Task: estimate the DFT (LDA) result for NaAsF4 (space group R-3m).
Answer: average volume per atom 11.9 Å³ per atom